When tetragonal MnCuN [No. 123] is calculated with DFT (r2SCAN), the rigidity modulus is 90 GPa and the E is 226 GPa.
We ran DFT (r2SCAN) on tetragonal AlSrO2F [No. 113] and found that its magnetic moment per atom is 0.00 μ_B/atom.
We ran r2SCAN+rVV10 on monoclinic IrRuTeO6 [No. 4] and found that its computed VBM–CBM gap is 0.00 eV.
We ran DFT (r2SCAN) on monoclinic AlZn5Ni6 [No. 10] and found that its volume per atom is 11.6 Å^3/atom.
We ran r2SCAN+U+rVV10 on triclinic Ti2BiO5 [No. 2] and found that its volume per atom is 12.8 Å^3/atom.
When monoclinic AlCdSbSe [No. 9] is calculated with r2SCAN+rVV10, the volume per atom is 28.4 Å^3/atom.
We ran DFT (r2SCAN) on ZrWO4 [C2/m] and found that its volume per atom is 11.6 Å^3/atom.
We ran DFT (r2SCAN) on cubic AgMn8La20C12Sb7 [No. 225] and found that its formation enthalpy is -0.69 eV/atom.
We ran DFT (r2SCAN) on orthorhombic V6C5 [No. 65] (spin polarisation off) and found that its formation enthalpy is -0.53 eV/atom.
When cubic AlAgMn2 [No. 225] is calculated with DFT (r2SCAN), the rigidity modulus is 35 GPa and the E is 93 GPa.
When rhombohedral Zr2CuN3 [No. 166] is calculated with DFT (r2SCAN), the theoretical density is 6.03 g/cc, the E_hull (compound itself excluded from the hull) is 36 meV/atom and the E_coh is 6.31 eV/atom.
We ran DFT (r2SCAN) on the (201) orthorhombic Ir7Fe5 surface [No. 65] and found that its electron work function is 5.22 eV.
We ran DFT (r2SCAN) on the (211) tetragonal PbPd8 surface [No. 139] and found that its surface energy γ is 1.50 J m-2.
We ran DFT (r2SCAN) on V3BC2 [Cmcm] (no spin) and found that its volume per atom is 9.3 Å^3/atom.
We ran r2SCAN+rVV10 on triclinic Bi3LaO6 [No. 2] (spin polarisation off) and found that its volume per atom is 17.8 Å^3/atom.
When orthorhombic NbTe5 [No. 63] is calculated with r2SCAN+rVV10, the magnetic moment per atom is 0.00 μ_B/atom.